Computed values

1. hydroxylated monoclinic ZrO2(-111) surface (4.5 bridging OH/nm²), surface Zr atom (bonded to 6 O, and to O of the adsorbate; 1.6 Å below the adsorbate-free surface's top heavy atom; one of 2 alike) beside intact adsorbed Si(nPr)(OMe)3, at a coverage of 0.75/nm²: HSE06 ΔSCF on r²SCAN+rVV10 geometries (remark: its lab check passed, but had no case like this; its calibration, in a metal, may not carry over; a bond of the surface opens; less sure for a transition metal in a compound) binding energy E_b of the zirconium 3d5/2 level with respect to the vacuum level of the surface without adsorbates (calibrated to one measured line) 186.19 eV